Simulation summary

Formula & Space group & Functional & ⟨d⟩ from the Au site to its 12 NNs [Å] \\
\hline
TaAu$_5$ & No. 12 & r2SCAN meta-GGA & 2.957 \\